DFT-LDA predicts that V$_3$Cu$_2$ intermetallic in I4/mmm (at 9 GPa) has an average volume per atom of 11.5 Å³/atom.

r²SCANh gives BaSrMgB$_2$S$_6$ in Cm (-1% (100) biaxial strain) a computed bandgap energy of 2.60 eV.

mBEEF predicts that MgPb$_3$Se$_3$Te in R3m has an average volume per atom of 33.7 Å³/atom.

HSE06 hybrid DFT gives Rb$_3$TeF in Pm$\bar{3}$m (+1% (001) biaxial strain) a computed bandgap energy of 2.88 eV.

TM predicts that Sc$_3$Rh$_2$In$_3$ intermetallic in P$\bar{6}$2m has a formation energy from the elements of -0.68 eV/atom.

DFT (PBEsol) gives ordered Ga$_{0.4}$Al$_{0.6}$N in I4/mmm (applied [110]–[001] shear of +1.2%) a wavenumber of the lowest-lying optical phonon at the Brillouin zone centre (negative if imaginary) of 136.5 cm^-1, an average κ$_L$ at 300 K of 22.91 W/mK, a phonon thermal conductivity perpendicular to the c-axis at 300 K of 24.97 W/mK and an average lattice thermal conductivity of the isotopically pure crystal at 300 K of 23.03 W/mK.

OFR2 predicts that B5P3NSb in R3m (remark: doubtful: it includes the strain energy of another functional's geometry) has a formation energy from the elements of -0.02 eV/atom.

DFT (PBEsol) gives Cs2CaCdSb2 in P-4m2 (remark: doubtful) an orientationally averaged electronic relative permittivity ε$_r$,∞ of 8.607, an average κ$_L$ at 300 K of 1.104 W/mK, a phonon thermal conductivity perpendicular to the c-axis at 300 K of 1.365 W/mK, a κ$_{ph}$ ∥ c at 300 K of 0.583 W/mK, an average lattice thermal conductivity of the isotopically pure crystal at 300 K of 1.108 W/mK and a static refractive index n(0) averaged over directions of 2.934.